Q: What does r2SCAN+rVV10 give for I4/mcm Nb5Si3(101) on C2/c Nb2O5(100)?
A: The shortest distance across is 2.09 Å and the interface dipole is -1.29 eV.

Task: estimate the r2SCAN with HSE06 band edges result for Hf/CdS(10-10) (remark: this method failed a lab check: a barrier's change between two contacts on one III–V crystal; this method failed a lab check: a barrier's change between two nitrides or other such compounds on Si or Ge).
Answer: electron barrier 0.02 eV and hole barrier 2.14 eV

Q: What does r2SCAN+rVV10 with HSE06 band edges give for TiAl(101) on top of YF3(111) (β-YF3 type)?
A: The electron barrier is 3.33 eV.

Q: What does r2SCAN+rVV10 with HSE06 band edges give for Pm-3m ScAl3(100) on Cmc21 SrBi2Ta2O9(100) (remark: this method failed a lab check: a barrier's change between two metals on one substrate)?
A: The electron barrier is 1.15 eV and the hole barrier is 2.59 eV.

Q: What does r²SCAN give for amorphous ZrO2 with a crystalline Zr3NbN4 metal gate (remark: a learned potential made the glass; this method failed its lab check)?
A: The effective work function is 3.522 eV.

Q: What does a dielectric-dependent hybrid+SOC give for KNbO3/SrSn0.5Ti0.5O3 on GdScO3(001)?
A: The hole barrier from the first layer into the second is 0.317 eV, the calculated first layer's gap is 2.932 eV and the calculated second layer's gap is 5.210 eV.

Task: estimate the r2SCAN+rVV10 result for P-3m1 Ca(OH)2(0001) on Fm-3m Cu(100) (remark: this method missed its lab check).
Answer: static permittivity of the film along the normal 4.32

Q: What does r2SCAN+rVV10 give for Pm-3n W(100) on Pnnm CuSe2(010)?
A: The work of separation is 3.41 J/m², the shortest distance across is 2.49 Å and the contact potential is -0.04 eV.